Relaxed structures from a DFT study of the aqueous equilibrium [Rh(H2O)6]³⁺ + C2H2N3⁻ ⇌ [Rh(C2H3N3)(OH)(H2O)4]²⁺ + H2O; ligand, in any protonation state: 1,2,4-triazole

They can include metastable forms and fragments. Learned potentials proposed many of the starting structures.

A dissolved species (2 C, 12 H, 3 N, 5 O and 1 Rh atoms, charge +2, singlet), relaxed in B3LYP-D4 in a continuum of water:
23
pbc="F F F"
Rh 0.066 -0.666 0.687
C 0.022 2.654 -1.597
N -0.716 1.89 -2.447
C -0.849 0.678 -1.87
N -0.211 0.719 -0.716
N 0.338 1.953 -0.535
H 0.299 3.689 -1.787
H -1.384 -0.172 -2.287
O -0.964 -2.06 -0.423
O 1.104 0.747 1.749
O -1.623 -0.226 1.587
O 1.895 -1.303 -0.207
O 0.356 -2.116 2.174
H 2.621 -0.668 -0.08
H 0.664 0.959 2.593
H -0.252 -1.98 2.923
H -1.909 -2.036 -0.178
H -1.101 2.175 -3.349
H -1.836 0.706 1.423
H 1.252 -2.11 2.554
H 1.83 -1.432 -1.17
H 1.066 1.571 1.201
H -0.667 -2.97 -0.243

A dissolved species (2 C, 12 H, 3 N, 5 O and 1 Rh atoms, charge +2, singlet), relaxed in B3LYP-D4 in a continuum of water:
23
pbc="F F F"
Rh 0.125 -0.617 0.717
C -0.053 2.691 -1.58
N -0.8 1.907 -2.403
C -0.887 0.695 -1.819
N -0.214 0.755 -0.685
N 0.312 2.002 -0.526
H 0.194 3.731 -1.781
H -1.416 -0.168 -2.216
O -0.912 -2.035 -0.355
O 1.167 0.822 1.74
O -1.548 -0.195 1.657
O 1.935 -1.243 -0.218
O 0.528 -1.985 2.255
H 2.693 -0.675 0.005
H 0.75 1.027 2.598
H 0.855 -2.845 1.937
H -1.845 -2.034 -0.072
H -1.22 2.179 -3.294
H -1.802 0.72 1.455
H -0.266 -2.182 2.783
H 1.896 -1.252 -1.191
H 1.096 1.643 1.193
H -0.589 -2.941 -0.199

A dissolved species (2 C, 12 H, 3 N, 5 O and 1 Rh atoms, charge +2, singlet), relaxed in B3LYP-D4 in a continuum of water:
23
pbc="F F F"
Rh 0.229 0.016 0.872
C -0.319 0.612 -3.076
N -0.779 -0.668 -3.062
C -0.686 -1.105 -1.789
N -0.187 -0.118 -1.07
N 0.048 0.963 -1.867
H -0.269 1.236 -3.966
H -0.972 -2.09 -1.431
O -0.513 -1.876 1.204
O -1.714 0.832 1.213
O 0.945 1.9 0.494
O 0.663 0.167 2.919
O 2.009 -0.783 0.639
H -1.129 -1.202 -3.859
H 0.219 -2.521 1.165
H -0.908 -1.976 2.09
H -2.072 0.596 2.087
H -1.725 1.805 1.185
H 1.907 1.952 0.649
H 0.814 2.039 -0.477
H 0.604 1.075 3.264
H 1.571 -0.129 3.114
H 2.263 -0.726 -0.296

A dissolved species (2 C, 12 H, 3 N, 5 O and 1 Rh atoms, charge +2, singlet), relaxed in B3LYP-D4 in a continuum of water:
23
pbc="F F F"
Rh 0.23 0.081 0.867
C -0.094 0.638 -3.111
N -0.669 -0.595 -3.095
C -0.67 -1.011 -1.812
N -0.116 -0.057 -1.089
N 0.25 0.98 -1.893
H 0.05 1.235 -4.009
H -1.059 -1.959 -1.45
O -0.738 -1.702 1.208
O -1.593 1.168 1.091
O 1.17 1.864 0.482
O 0.642 0.32 2.909
O 1.913 -0.923 0.733
H -1.033 -1.113 -3.897
H -0.088 -2.43 1.173
H -1.144 -1.752 2.092
H -2.324 0.633 1.447
H -1.504 1.922 1.7
H 2.124 1.811 0.673
H 1.09 1.995 -0.496
H 1.434 -0.182 3.176
H -0.074 0.009 3.491
H 2.204 -0.932 -0.192

A dissolved species with 12 outer waters (2 C, 36 H, 3 N, 17 O and 1 Rh atoms, charge +2, singlet), relaxed in B3LYP-D4 in a continuum of water:
59
pbc="F F F"
Rh -0.302 -0.474 -0.216
C -1.225 1.024 -3.883
N -1.267 -0.292 -4.218
C -0.969 -0.973 -3.095
N -0.755 -0.1 -2.126
N -0.917 1.161 -2.614
H -1.422 1.838 -4.577
H -0.916 -2.055 -3.006
O -1.636 -2.041 -0.191
O -1.871 0.79 0.318
O 1.075 1.051 -0.144
O 0.196 -0.839 1.774
O 1.201 -1.704 -0.761
H -1.488 -0.702 -5.158
H -1.205 -2.887 0.147
H -2.349 -1.835 0.465
H -2.54 0.289 0.844
H -1.63 1.612 0.851
H 1.825 0.852 -0.771
H 0.708 1.949 -0.404
H 0.666 -1.715 1.865
H -0.524 -0.78 2.46
H 0.858 -2.396 -1.347
O -1.579 -0.364 3.713
H -1.458 -0.887 4.52
H -1.166 0.517 3.895
O -0.061 3.283 -0.95
H 0.55 3.887 -1.435
H -0.492 2.713 -1.631
O -1.851 -1.316 -6.709
H -2.633 -1.891 -6.721
H -1.14 -1.863 -7.08
O -3.314 -1.016 1.696
H -4.267 -1.055 1.869
H -2.866 -0.842 2.555
O -1.286 3.001 1.565
H -0.679 3.316 0.866
H -0.748 2.763 2.354
O -0.131 1.979 3.86
H -0.04 2.523 4.657
H 0.772 1.639 3.656
O -0.538 -4.265 0.721
H 0.282 -3.983 1.181
H -1.09 -4.673 1.406
O 1.768 -2.948 1.518
H 1.758 -2.538 0.609
H 2.551 -2.577 1.99
O 2.858 0.033 -1.838
H 3.759 -0.081 -1.501
H 2.348 -0.77 -1.525
O 2.165 0.743 2.879
H 1.499 0.243 2.351
H 2.568 1.36 2.248
O 1.655 4.961 -2.301
H 1.67 5.862 -1.942
H 2.578 4.665 -2.25
O 3.777 -1.581 2.851
H 3.976 -1.878 3.751
H 3.294 -0.731 2.962
